3R-WS2 in R3m, sheet, 5 layers by PBE+D3(BJ) (remark: doubtful) -> electron affinity 3.91 eV
ScVSi2 in Pmn21, #31 by PET-OMAD-S (machine-learned potential) -> shear modulus (Hill average) 84.43 GPa, Young's modulus (Hill average) 209.4 GPa
ordered Ta0.5Nb0.5Tc, (110) film, about 9 Å thick, with Hf for the outermost Ta by r2SCAN -> work function 4.51 eV
(100) Ca3GaAl2Sb surface in Imm2, #44, 8.6 Å film by SevenNet-l3i5 (machine-learned potential) -> surface energy 0.58 J/m2
ordered AlP0.5As0.5 in P3m1, #156 by AM05 (remark: doubtful: it includes the strain energy of another functional's geometry) -> formation energy -0.45 eV/atom
(100) SrYCoO4 surface in I4mm, #107, 7.4 Å film by PBEsol -> mean distance to the nearest neighbour 2.017 Å, distance between the film's outermost nuclei 6.057 Å, shortest distance between two atoms 1.838 Å
NbWS4 in P-6m2, V substituting for Nb, 1 in 4 by r2SCAN -> density of states within about 0.4 eV of the Fermi level 0.222 states/eV per atom, spin polarisation near the Fermi level -8.87 %, largest spin moment on one atom 1.160 μB
Hf3TiC2N2 in P4mm by PBE (remark: without LO-TO splitting) -> highest zone-center phonon 611 cm-1